DFT results

AlFeLiH₆ (R3, rhombohedral)
functional: DFT-r2SCAN
K0: 56 GPa